Calculated properties

Calculations on Bi on Be's site in wurtzite BeO [P63mc] with G0W0 from r2SCAN + r2SCAN relaxation energies (remark: not converged with the cell's size; spin-orbit coupling matters here, and is left out; a charge may not be stable; an unsure finite-size correction; the host's gap may be too narrow; not checked against measurements) yield a transition level above valence band (-4/-5) of 10.13 eV. Calculations on S on C's site next to a vacancy of Si in 4H-SiC [P63mc] (on the hexagonal site of C and the quasi-cubic site of Si, net spin 1 μB at charge -1 and 0 μB at charge -2) with DD-r2SCAN yield a mass-weighted displacement ΔQ between the charge states (-1/-2) of 0.81 amu^½ Å and a largest displacement of an atom between the charge states (-1/-2) of 0.08 Å. With ωB97M-V//r2SCAN+rVV10 with a CCSD(T) cluster correction, we obtain for the reaction H(g) + Cl* → HCl(g) (abstraction by a radical) at a surface C atom on otherwise hydrogen-terminated diamond(110) (neighbouring C capped by H, 1.07 nm² simulation cell) (remark: not checked against measurements) a reaction energy (from the separated reactants to the separated products) of -1.32 eV, a reaction energy (from the separated reactants to the adsorbed products, before desorption) of -1.54 eV and a desorption energy of the gaseous product of 0.22 eV. With DFT (r2SCAN), we obtain for the P$_\text{Si}$-Y$_\text{Hf}$ associate in zircon-type hafnium silicate (charge 0, atom: O with 1 P at 1.53 Å, 1 Hf at 2.21 Å and 1 Y at 2.43 Å, 1.5 Å from the defect) a Bader charge of O (ground state) of -1.50 e and a change in the Bader charge of O (from the perfect crystal) of -0.02 e. With DFT (r2SCAN), we obtain for an O vacancy with added 2 F near the interface of SiO2 on Si0.75Ge0.25(110) strained to Si (distance from interface 1 into the amorphous SiO$_2$: 0.3 Å) (remark: one site in one model; not checked against measurements) a binding energy (positive if bound) relative to 2 separate atoms of interstitial F 5.9 Å into the amorphous SiO2 (Fermi level at the VBM of Si0.75Ge0.25) of 3.99 eV, a binding energy (positive if bound) relative to 2 separate atoms of interstitial F 5.9 Å into the amorphous SiO2 (Fermi level at mid-gap of Si0.75Ge0.25) of 3.44 eV and a binding energy (positive if bound) relative to 2 separate atoms of interstitial F 5.9 Å into the amorphous SiO2 (Fermi level at the CBM of Si0.75Ge0.25) of 2.89 eV. Calculations on an O atom (neighbours Ga at 1.90 Å (which has 4 O), Ga at 1.93 Å (4 O), Ga at 1.98 Å (5 O); 2.38 Å from the defect) at an O vacancy (charge 0; the missing O was bonded to 3 Ga; nearest metals Ga at 1.5 Å, Ga at 1.6 Å, Ga at 2.4 Å, In at 3.4 Å and Ga at 3.4 Å) in amorphous InGaO_x (In/Ga = 1/1) with r2SCAN with a full core hole (remark: such values missed their lab check; a learned potential made the glass) yield a shift of the onset of the O K-edge absorption (relative to the same atom without the defect) of -0.32 eV and a shift of the centroid of the O K-edge absorption (relative to the same atom without the defect) of -0.24 eV. Calculations on an N atom (bonded to C and W, and to Ti of the surface) of intact adsorbed W(NtBu)2(NMe2)2 on TiSi$_2$(001) (Strukturbericht C54, clean surface) (θ = 0.64 nm⁻²) with RPBE ΔSCF on r2SCAN+rVV10 geometries (remark: not checked against measurements; the thin slab distorts; the surface is metastable, as it has a lower form; partly dissociated, with a bond stretched by over 18%; a bond of the surface opens) yield a core-level N 1s binding-energy shift (relative to N bonded to C and W in gaseous W(NtBu)2(NMe2)2, after adding the adsorbate-free surface's work function) of -1.88 eV. Calculations on an O vacancy holding one H in amorphous In-Ti oxide (In:Ti = 5:1) (Fermi level at the conduction band minimum, against ½O2 and ½H2) with hybrid DFT (HSE06) (remark: a learned potential made the glass; not checked against measurements; single trapped electrons weren't searched, and may be lower in hybrids; some of its traps are shallow in r2SCAN, and may ionise in a larger cell; at some sites another trap is over 1 eV lower) yield a standard deviation over sites of the formation energy (charge -1) of 0.76 eV. With HSE06 on r2SCAN geometries, we obtain for a Zn atom (bonded to 4 O; 2.95 Å from the defect) at an O vacancy with one H 3.6 Å away (charge -1; as H on metal; the missing O was bonded to 1 In and 3 Zn; the metals nearest to the vacant site are In at 2.0 Å, Zn at 2.1 Å, In at 2.4 Å, In at 2.6 Å and Zn at 3.1 Å) in amorphous In-Zn oxide (In:Zn = 1:1) (remark: such values missed their lab check; a learned potential made the glass; it may ionize in a larger cell; metals trap two of the electrons, and in HSE06 such forms are almost never as stable as charge +1) a quadrupole coupling C_Q of ⁶⁷Zn of -26.8 MHz. With G0W0@ωB97X-D3(BJ)//ωB97X-D3(BJ), we obtain for gaseous MoMe6 (name: hexamethylmolybdenum) (remark: not checked against measurements) a binding energy of occupied level 7 (counted from the highest, with levels of like energy grouped) of 13.9 eV, a binding energy of occupied level 8 (counted from the highest, with levels of like energy grouped) of 14.6 eV, a binding energy of occupied level 9 (counted from the highest, with levels of like energy grouped) of 15.3 eV, a binding energy of occupied level 10 (counted from the highest, with levels of like energy grouped) of 20.9 eV, a binding energy of occupied level 11 (counted from the highest, with levels of like energy grouped) of 21.6 eV and a binding energy of occupied level 12 (counted from the highest, with levels of like energy grouped) of 22.4 eV. Calculations on a free-standing (100) film of 6 cation layers cut from polar orthorhombic (Pca21) ZrO2 (polar axis c, 1×2 cell, bare, doped with 1 Ba for Zr and 1 O vacancy per 51 Å² cell, dopants in the second cation layer) with r2SCAN+rVV10 (remark: this method missed its lab check; includes a lasting rearrangement of the host) yield a segregation energy from the film's middle (negative if favorable) of -0.614 eV per Ba. Calculations on an Ag$_\text{Ga}$ center in ordered Ga$_{0.5}$Al$_{0.5}$Sb [#115] (chemically ordered alloy) with hybrid DFT (HSE06) yield a distance from the Ag atom to its nearest neighbour, Sb (charge 0) of 2.67 Å, a displacement of the Ag atom from the lattice site (charge 0) of 0.01 Å, a distance from the Ag atom to its nearest neighbour, Sb (charge -1) of 2.68 Å, a displacement of the Ag atom from the lattice site (charge -1) of 0.01 Å, a distance from the Ag atom to its nearest neighbour, Sb (charge -2) of 2.68 Å and a displacement of the Ag atom from the lattice site (charge -2) of 0.02 Å. With LAK on r2SCAN geometries, we obtain for a Ga atom (bonded to 4 O; 3.15 Å from the defect) at interstitial H (charge -1; as H on metal; nearest metals Zn at 1.8 Å, In at 1.9 Å, Ga at 2.6 Å, Ga at 3.0 Å and In at 3.0 Å) in amorphous In-Ga-Zn-O (In:Ga:Zn = 3:2:1) (remark: such values missed their lab check; a learned potential made the glass; usually not the lowest form at this charge) a quadrupole coupling C_Q of ⁷¹Ga of -11.7 MHz. Calculations on Si-O bond breaking by H$_3$PO$_4$(aq) in SiO$_2$ modeled as a Si(OSiH$_3$)$_2$(OCH$_3$)-OSiH$_3$ cluster (3 added explicit waters, c(etchant) = 1 mol/L, along the associative path) with LC-ωPBE-D3(BJ)/SMD//B3LYP-D4 (remark: this method missed its lab check; the change with temperature is unreliable; a lower path may exist) yield a log10 of the Eyring rate per bond in s⁻¹ (80 °C, 1 mol/L of etchant) of 0.6 and a log10 of the Eyring rate per bond in s⁻¹ (160 °C, 1 mol/L of etchant) of 0.8. With DFT (LDA), we obtain for HfO$_2$:(Sr,W) in the polar Pca2₁ phase, on 3.12% and 3.12% of cation sites respectively (stress-free, single Hf$_{30}$SrWO$_{64}$ special quasirandom structure, collective polarization reversal through the nonpolar tetragonal intermediate) (remark: the same calculation in r2SCAN+rVV10 missed its lab check; probably an upper bound; the tetragonal structure is distorted; real films switch at far lower fields) an intrinsic coercive field from the path's steepest slope (forward) of 17.9 MV/cm and an intrinsic coercive field from the path's steepest slope (backward) of 18.3 MV/cm. Calculations on chlorine substituting for oxygen in amorphous gallium zinc oxide with Ga:Zn = 1:1 (mean across sites, E$_F$ at CBM, reservoirs ½Cl$_2$ and ½O$_2$) with HSE06 (relaxed in HSE06) (remark: a learned potential made the glass; not checked against measurements) yield a formation energy (charge +1) of 2.39 eV. Calculations on atomic I adsorbed on Ru(0001) precovered with 2.0 CH2CHCHCH2 per nm² (1.02 nm² cell) with rev-vdW-DF2 (remark: this method missed its lab check on clean surfaces) yield an adsorption energy (negative if bound) of -3.68 eV and a change in adsorption energy from the clean surface (positive if weaker) of 0.02 eV. With rev-vdW-DF2//r2SCAN+rVV10, we obtain for the reaction AlCl3(g) → AlCl2* + Cl* (dissociative adsorption; AlCl2 goes to the N rest atom and Cl to the In adatom) at an adatom and the nearest rest atom (bare In and bare N) on clean InN(000-1)-2×2 with In adatoms (1.30 nm² cell) (remark: not checked against measurements) an adsorption energy before reaction (negative if bound) of -3.82 eV and a reaction energy (from the separated reactants to the product) of -3.77 eV. Calculations on the C$_\text{O}$-Cu$_\text{i}$ associate in monoclinic hafnium oxide [#14] (net charge -1, at the O lattice position having 4 Hf atoms 2.14 to 2.25 Å away) with DFT (r2SCAN) (remark: such values missed their lab check, which had only other elements; the frozen core may make Hf's shifts 10 to 20% too large) yield an initial-state Hf 4f binding-energy shift from the perfect crystal (one atom 2.2 Å from the defect's centre, the lower in value of 2 sorts there) of -0.86 eV, an initial-state Hf 4f binding-energy shift from the perfect crystal (one atom 2.2 Å from the defect's centre, the higher in value of 2 sorts there) of -0.58 eV, an initial-state Hf 4f binding-energy shift from the perfect crystal (one atom 2.3 Å from the defect's centre) of -0.76 eV, an initial-state Hf 4f binding-energy shift from the perfect crystal (one atom 3.1 Å from the defect's centre) of -0.74 eV, an initial-state Hf 4f binding-energy shift from the perfect crystal (one atom 3.3 Å from the defect's centre) of -0.08 eV and an initial-state Hf 4f binding-energy shift from the perfect crystal (one atom 3.6 Å from the defect's centre) of -0.03 eV. With rev-vdW-DF2//r2SCAN+rVV10, we obtain for the reaction Sc* + 3 F* + PMe3(g) → Sc vacancy + ScF3(PMe3)(g) at a top Sc atom (originally bonded to 6 F) on ScF$_3$ (100) facet at its site of sixfold coordination (surface unit cell of 1.62 nm²) (remark: not checked against measurements; includes a rearrangement of the surface; the vacancy's form may be peculiar to r2SCAN+rVV10) an overall reaction energy per atom removed of 3.06 eV. With LC-ωPBE-D3(BJ)/SMD//B3LYP-D4, we obtain for GaF$_2$(H$_2$O)–NHGa(OH)$_2$(H$_2$O) + H2O (aqueous Ga–N cleavage, GaN cluster model) (neat H₂O, hydrolytic route, 3 added explicit H₂O) (remark: this method missed its lab check; the change with temperature is unreliable; the metal has fewer neighbors than in many solids, so may react far more easily than its film; the metal may hold too few waters; ωB97M-V's barriers on metals are below measured ones; forms with a further bridge, which can be much lower, were left out) a log10 of the Eyring rate per bond in s⁻¹ (80 °C, in pure water) of 3.5 and a log10 of the Eyring rate per bond in s⁻¹ (160 °C, in pure water) of 3.5. Calculations on Re_6/ML-MoSe$_2$ (ML = monolayer) (best structure from the search, no reaction with the substrate) with rev-vdW-DF2 (remark: the same calculation in r2SCAN+rVV10 missed its lab check) yield an energy per atom relative to the bulk metal of 3.14 eV and a binding energy per atom against free atoms (positive if bound) of 4.94 eV. Calculations on interstitial Ar in α-Ga2O3 [R-3c] with r2SCAN with HSE06 band edges (remark: the carriers may be the host's own; a lower state may be missing) yield a zero phonon line (electron capture at charge +1) of 2.53 eV, a relaxation energy (electron capture at charge +1) of 1.67 eV, a mean phonon energy (electron capture at charge +1) of 53 meV, a lower bound on the Huang Rhys factor (electron capture at charge +1) of 31.6, a classical barrier to nonradiative capture (electron capture at charge +1) of 0.11 eV and an emission width at 300 K (electron capture at charge +1) of 0.80 eV. Calculations on the reaction O-H* + SiF4 → O-SiF3* + HF (first ligand exchange) on hydroxylated α-phase Al$_2$O$_3$(0001) at 15.3 bridging OH per nm² (1.37 nm² surface cell) with r2SCAN+rVV10 yield a zero-point correction to the activation barrier (from the adsorbed state) of -0.06 eV, a zero-point correction to the transition-state energy (relative to the separated reactants) of -0.09 eV and a zero-point correction to the reaction energy (from the separated reactants to the separated products) of -0.08 eV. Calculations on the reaction Ni(DME)* + 2 Cl* → NiCl2(DME)(g) (DME = 1,2-dimethoxyethane) at the added Ni atom (originally bonded to 4 Cl) on NiCl$_2$(10$\bar{1}$4) plus one NiCl$_2$ unit (surface unit cell of 1.44 nm²) with ωB97M-V//r2SCAN+rVV10 (remark: not checked against measurements) yield a desorption energy of the etch product of 1.82 eV. With HSE06 on r2SCAN geometries, we obtain for an O atom (bonded to 2 In and 2 Zn; to 2 In and 1 Zn without the defect; 2.79 Å from the defect) at an O vacancy (charge 0; the missing O was bonded to 2 In and 2 Zn; nearest metals In at 1.7 Å, Zn at 1.7 Å, In at 2.4 Å, Zn at 2.7 Å and Zn at 3.1 Å) in amorphous In-Ga-Zn-O (In:Ga:Zn = 5:1:6) (remark: such values missed their lab check; a learned potential made the glass) a quadrupole coupling C_Q of ¹⁷O of 4.51 MHz. With PBEsol ΔSCF on r2SCAN+rVV10 geometries, we obtain for a Zr atom (bonded to 4 Cl, and to F of the surface) of intact adsorbed ZrCl4 on non-crystalline SiO$_2$ carrying 4.1 fluorine atoms per nm² of surface (θ = 0.69 nm⁻²) (remark: its lab check passed, but had no case like this; one small patch, and a learned potential made the glass; the surface is metastable, as it has a lower form; its calibration, in a metal, may not carry over; less sure for a transition metal in a compound) a core-level Zr 3d5/2 binding energy (from the vacuum level of the adsorbate-free surface, calibrated to one measured line) of 188.25 eV. With detailed balance with unit sticking on optB88-vdW//rev-vdW-DF2, we obtain for HCN on Al-terminated D0₂₃-ZrAl$_3$(110) (remark: the same calculation in rev-vdW-DF2 missed its lab check on binding energies) a log10 of the desorption rate constant in s⁻¹ (200 °C) of -2.4, a log10 of the desorption rate constant in s⁻¹ (300 °C) of 1.0 and a log10 of the desorption rate constant in s⁻¹ (400 °C) of 3.4. With HISS, we obtain for a Co$_\text{Ge}$ center in rutile germanium dioxide (μ$_{tot}$(q = -1) = 0 μB, μ$_{tot}$(q = -2) = 1 μB, q = -2 in a metastable atomic configuration) (remark: a lower electronic state was found; such values missed their lab check) an emission width at 0 K (hole capture at charge -2) of 0.70 eV. With DFT (r2SCAN), we obtain for an O atom (bonded to 1 Ga and 2 Zn; 2.00 Å from the defect) at interstitial H (charge -1; as a hydroxyl; nearest metals Ga at 2.3 Å, Ga at 2.5 Å, Ga at 2.5 Å, Zn at 3.0 Å and Zn at 3.5 Å) in amorphous GaZnO_x (Ga/Zn = 1/2) (remark: not checked against measurements; a learned potential made the glass; metals trap two of the electrons, and in HSE06 such forms are almost never as stable as charge +1; without the cell's charged background, about 0.2 eV higher per unit of positive charge; with the core hole its sign may differ) an initial-state O 1s binding-energy shift (relative to its element's mean in the defect-free film) of -0.15 eV and an initial-state O 1s binding-energy shift (relative to the same atom without the defect) of 0.26 eV. Calculations on the La$_\text{Hf}$-Y$_\text{Hf}$ associate in ordered Hf$_{0.5}$Zr$_{0.5}$O$_2$ [#7] (polar orthorhombic phase, Hf and Zr in alternate (001) planes, charge -1, spin 1/2, about C1 symmetry, nucleus: Zr with 7 O at 2.04 to 2.30 Å, 4.04 Å from the atom with the most spin) with DD-PBE0 on HSE06 geometries (remark: this charge is never the stable one; the isotropic part is numerically unsure by about 3 MHz; the isotropic part lacks core polarization) yield an isotropic ⁹¹Zr hyperfine coupling a of -15.2 MHz. Calculations on a Mo$_\text{i}$ center in wurtzite gallium nitride (charge +4, atom: Mo with 5 N at 1.75 to 2.26 Å and 5 Ga at 2.44 to 2.63 Å, part of the defect) with PBEsol ΔSCF on r2SCAN geometries (remark: such values missed their lab check, which had only other elements; less sure, as charge may have moved towards the hole) yield a core-level Mo 3d binding-energy shift (relative to Mo on Ga's site at charge +3) of -0.92 eV.